We ran r2SCAN on HSE06 geometries on the H-H pair (H_i–H_i) in hexagonal lanthanum sesquioxide (charge -1, spin 1/2, about C2 symmetry, nucleus: O with 4 La at 2.35 to 2.47 Å and 1 H at 2.46 Å, 2.46 Å from the atom with the most spin, mean of 2 alike) (remark: this charge is never the stable one) and found that its C_Q(¹⁷O) is 0.41 MHz and its spin density integrated over the atom's Voronoi cell is 0.059 electrons.
We ran r2SCAN on HSE06 geometries on the O-Hf pair (O_i–Hf_Si) in alpha-quartz silicon(IV) oxide (P3_221) (charge -1, spin 1/2, about C1 symmetry, nucleus: O with 2 Si at 1.59 to 1.61 Å, 2.61 Å from the atom with the most spin) and found that its C_Q(¹⁷O) is -5.45 MHz and its spin density integrated over the atom's Voronoi cell is 0.019 electrons.
When the N-N pair (N_O–N_O) in monoclinic hafnium(IV) oxide (charge +2, spin 1, on the O site with 3 Hf at a mean 2.08 Å and the O site with 3 Hf at a mean 2.08 Å, about C1 symmetry, nucleus: O with 4 Hf at 2.15 to 2.25 Å, 2.84 Å from the atom with the most spin) is calculated with HSE06 (remark: the sign means little, as η is near 1), the C_Q(¹⁷O) is -0.73 MHz and the quadrupolar asymmetry parameter η_Q is 0.94.
When an interstitial C atom in monoclinic zirconium(IV) oxide (charge +1, spin 1/2, about C1 symmetry, nucleus: O with 1 C at 1.40 Å and 3 Zr at 2.19 to 2.41 Å, 1.4 Å from the atom with the most spin) is calculated with r2SCAN on HSE06 geometries (remark: this charge is never the stable one), the C_Q(¹⁷O) is -6.91 MHz and the spin density integrated over the atom's Voronoi cell is 0.091 electrons.
We ran r2SCAN on HSE06 geometries on the N-Li pair (N_O–Li_Zn) in indium gallium zinc oxide (P2/m) (Ga and Zn ordered in rows, charge +1, spin 1/2, on the O site with 2 Ga and 2 Zn at a mean 2.03 Å, about C1 symmetry, nucleus: O with 1 N at 1.35 Å and 1 In at 2.16 Å, 1.35 Å from the atom with the most spin) (remark: this charge is never the stable one) and found that its C_Q(¹⁷O) is -11.3 MHz and its spin density integrated over the atom's Voronoi cell is 0.343 electrons.
We ran r2SCAN on HSE06 geometries on N on O's site next to N on O's site in bixbyite In2O3 (Ia-3) (charge +1, spin 1/2, about C2 symmetry, nucleus: O with 4 In at 2.11 to 2.24 Å, 2.92 Å from the atom with the most spin, mean of 2 alike) and found that its C_Q(¹⁷O) is 0.99 MHz and its spin density integrated over the atom's Voronoi cell is 0.006 electrons.
We ran r2SCAN on HSE06 geometries on a C-on-O substitution in α-aluminum(III) oxide (R-3c) (charge 0, spin 1, about C2 symmetry, nucleus: O with 4 Al at 1.86 to 1.95 Å, 2.91 Å from the atom with the most spin, mean of 2 alike) and found that its C_Q(¹⁷O) is 2.25 MHz and its spin density integrated over the atom's Voronoi cell is 0.013 electrons.
When an Al-on-Ti substitution in anatase (titanium(IV) oxide) (charge +1, spin 1, about Cs symmetry, nucleus: O with 3 Ti at 1.91 to 2.02 Å, 2.71 Å from the atom with the most spin, mean of 2 alike) is calculated with r2SCAN on HSE06 geometries (remark: a lower, rearranged state exists), the C_Q(¹⁷O) is 1.22 MHz and the spin density integrated over the atom's Voronoi cell is 0.067 electrons.
When the H-F pair (H_i–F_O) in sinoite (disilicon dinitride oxide) (charge -1, spin 1/2, about Cs symmetry, nucleus: O with 2 Si at 1.63 Å, 3.66 Å from the atom with the most spin) is calculated with r2SCAN on HSE06 geometries (remark: this charge is never the stable one), the C_Q(¹⁷O) is -4.84 MHz and the spin density integrated over the atom's Voronoi cell is 0.009 electrons.
We ran HSE06 on an interstitial N atom in ordered Hf0.5Zr0.5O2 (Pc) (polar orthorhombic phase, Hf and Zr in alternate (001) planes, charge 0, spin 1/2, about C1 symmetry, nucleus: O with 2 Zr at 2.01 to 2.22 Å and 1 Hf at 2.14 Å, 2.53 Å from the atom with the most spin) (remark: the sign means little, as η is near 1) and found that its C_Q(¹⁷O) is 1.62 MHz and its quadrupolar asymmetry parameter η_Q is 0.92.
We ran r2SCAN on HSE06 geometries on the O-H pair (O_i–H_i) in zinc-blende Si0.5Ge0.5 (an ordered alloy, charge 0, spin 1/2, about Cs symmetry, nucleus: O with 1 Si at 1.63 Å and 1 Ge at 1.85 Å, part of the defect, 2.6 Å from the atom with the most spin) (remark: this charge is never the stable one; the sign means little, as η is near 1) and found that its C_Q(¹⁷O) is -4.80 MHz.
When the N-Cu pair (N_O–Cu_Zn) in B4 zinc monoxide (charge +2, spin 1, about Cs symmetry, nucleus: O with 4 Zn at 1.92 to 2.02 Å, 3.93 Å from the atom with the most spin) is calculated with DD-PBE0 on HSE06 geometries, the C_Q(¹⁷O) is -0.48 MHz and the spin density integrated over the atom's Voronoi cell is 0.001 electrons.
We ran r2SCAN on HSE06 geometries on the H-H pair (H_i–H_i) in B1 magnesium monoxide (charge +1, spin 1/2, about D2h symmetry, nucleus: O with 1 H at 1.11 Å and 4 Mg at 2.02 to 2.14 Å, with the most spin, mean of 2 alike) (remark: this charge is never the stable one) and found that its C_Q(¹⁷O) is -5.31 MHz and its spin density integrated over the atom's Voronoi cell is 0.223 electrons.